hydroxylated (001) surface of monoclinic HfO2 with 7.6 bridging OH groups per nm², surface Hf atom (bonded to 6 O, and to Cl of the adsorbate; 1.1 Å below the adsorbate-free surface's top heavy atom) beside the adsorbed product of the step O-H* + AlMe2Cl → O-AlMeCl* + CH4, adsorption density 0.95 nm⁻² by r2SCAN ΔSCF on r2SCAN+rVV10 geometries (remark: its lab check passed, but had no case like this; its calibration, in a metal, may not carry over; the product may have lower forms; less sure for a transition metal in a compound) -> core-level Hf 4f7/2 binding energy (from the vacuum level of the adsorbate-free surface, calibrated to one measured line) 21.43 eV